First-principles data

Crystal & System & Functional & Remark & Result \\
\hline
O vacancy near the amorphous Al2O3/β-Ga2O3(-201) interface & 1.1 Å from interface 1 on the β-Ga2O3 side, 3-fold Ga-coordinated site & TASK & one site in one model; a metastable level in HSE06; not converged with the cell's size; the same calculation in HSE06 missed its lab check & (+2/+1) CTL referenced to the VBM of β-Ga2O3 1.89 eV \\
cleavage of SiH3CH3* into SiH2CH3* + H* on a tetragonal MoSi2(112) slab terminated by Si and pre-covered by 6.5 CH3 per nm² & lateral cell area: 1.24 nm² & r2SCAN+rVV10//rev-vdW-DF2 & the same calculation in rev-vdW-DF2 missed its lab check on clean surfaces' barriers; the layer has a lower arrangement that the search missed; the barrier may be far too high, as the path may not begin at the reactant's lowest pose; the surface itself rearranges; counts from the reactant's rearranged layer; the top may be too high, as its layer is in a higher form than the reactant's; may include a further rebuilding of the surface; the barrier may be far too high, as the top wasn't joined to the reactant; no saddle, as the path falls straight to the products & top of the proposed energy profile, with the gas-phase reactant as the zero of energy 0.47 eV \\